Computed values

| Formula | Space group | System | experiment | Functional | Remark | IP [eV] |
|---|---|---|---|---|---|---|
| (010)-oriented monoclinic Be2Te3Zn surface | Cc | thickness t = 6.1 Å | - | GGA-PBEsol | - | 5.33 |
| (010)-oriented monoclinic Mg2Te3Zn surface | Cc | thickness t = 6.7 Å | - | HSE | - | 6.19 |
| (010)-oriented monoclinic IrO4Rb4 surface | C2/m | thickness t = 6.5 Å | - | LDA | - | 0.90 |
| ordered In2SSe1.5Te0.5 | - | atomically thin sheet | - | r²SCAN | doubtful | 6.09 |
| zirconium(IV) sulfide | - | thin film exposing the (001) face, slab thickness of about 13 Å | - | LDA | - | 5.96 |
| BaPb2C2O6F2 | R-3m | sheet, 3 layers | - | BEEF-vdW | - | 5.47 |
| orthorhombic arsenic dioxide | Pnma | atomically thin sheet, 1L nanosheet | - | HSE06+D3 | - | 9.91 |
| (110)-oriented zinc-blende cadmium selenide surface | F-43m | thickness t = 6.5 Å | CdSe (phase not stated): ionisation energy 6.62 eV (single crystal, (110) face, 1x1 surface) | r2SCAN+rVV10 | - | 5.89 |